According to EAM (force field), Ag1 Cu2 Ni1 [P2/m] has a lowest optical phonon at the zone centre (negative if imaginary) of 34.99 cm⁻¹.
At the GGA-PBEsol level, Hg1 Na4 Sb2 [R3̄m] shows a lowest optical phonon at the zone centre (negative if imaginary) of -25.28 cm⁻¹.